DFT results

formula  functional  unrelaxed W_sep [J/m²]  height of the monolayer above the substrate surface [Å]  contact work function [eV]  vacuum-level shift ΔE_vac upon sheet adsorption [eV]
monolayer WS2 on Os(10-10)  r2SCAN+rVV10  1.64  2.28  5.20  -0.525
monolayer Bi2Se3 on As(0001)  r2SCAN+rVV10  0.273  3.26  4.25  0.451